DFT results

Compound; Case; Theory; Remark; Standard reduction potential vs SHE [V]
aqueous half-reaction [TiOF(H2O)4]⁺ + e⁻ ⇌ [TiF(OH)2(H2O)3]; -; ωB97M-V/C-PCM//B3LYP-D4 with no outer waters and a literature proton hydration energy; the same calculation in ωB97M-V/SMD missed its lab check; -0.05
aqueous half-reaction [WO2Cl2(H2O)2] + e⁻ ⇌ [WOCl2(OH)2(H2O)]⁻; -; r2SCAN-D4/SMD//B3LYP-D4 with 12 explicit outer waters; the method's mean absolute error on like measurements is 0.30 V; -0.24
reduction half-reaction of [TiOCl2(OH)(H2O)2]⁻ in aqueous solution, [TiOCl2(OH)(H2O)2]⁻ + H⁺ + e⁻ → [TiCl2(OH)2(H2O)2]⁻; -; ωB97M-V/C-PCM//B3LYP-D4 with no outer waters; the same calculation in ωB97M-V/SMD missed its lab check; -0.04
aqueous [Fe(C3H4N2)(H2O)5]³⁺/²⁺ couple; ligand, in any protonation state: pyrazole; ωB97M-V/SMD//B3LYP-D4 with no outer waters and a literature proton hydration energy; "this method missed its lab check; the method's mean absolute error on like measurements is 0.49 V"; 1.87